Simulation summary

## ordered Sn₀.₅Ge₀.₁₈₇₅Si₀.₃₁₂₅ (space group No. 6), Pb(Sn) (site 7 of 8), 1 of 16 replaced
PBEsol results
density of electronic states g(E) within roughly 0.4 eV on either side of the Fermi level: 0.142 states/eV per atom

## In₃Ga₃P₂Sb₄ (space group No. 8), Al(In) (site 3 of 3), 1 of 9 replaced
PBEsol results
density of electronic states g(E) within roughly 0.4 eV on either side of the Fermi level: 0.116 states/eV per atom

## HfIr₆Ga₅ (space group No. 71), neutral Ir(Ga) (next to 4 Ga, 2 Hf and 8 Ir), supercell of 24 atoms
HISS results
density of electronic states g(E) within roughly 0.4 eV on either side of the Fermi level: 0.224 states/eV per atom

## Pd₃S (space group No. 63), Sb(Pd) (10-fold site), x_Sb = 2.08%
HISS results
remark: doubtful: the average over energy may be far from the value at the Fermi level itself, and can even change the other way
density of electronic states g(E) within roughly 0.4 eV on either side of the Fermi level: 0.278 states/eV per atom

## La₂Te₅ (space group No. 63)
rMS-RPBEl results
density of electronic states g(E) within roughly 0.4 eV on either side of the Fermi level: 0.227 states/eV per atom

## δ-Al₃Ni₂, Co(Ni), 1 of 18 replaced
PBEsol results
density of electronic states g(E) within roughly 0.4 eV on either side of the Fermi level: 0.298 states/eV per atom

## TaWMo₂N₄ (space group No. 164)
r2SCAN results
density of electronic states g(E) within roughly 0.4 eV on either side of the Fermi level: 0.351 states/eV per atom

## Hf₅Si₃ (space group No. 193), Fe(Si), x_Fe = 5.56%
r2SCAN results
density of electronic states g(E) within roughly 0.4 eV on either side of the Fermi level: 0.497 states/eV per atom
spin polarization around the Fermi energy: -1.98 %
net spin magnetic moment per cell: 2.388 μ_B
max. atomic spin moment ms: 2.496 μ_B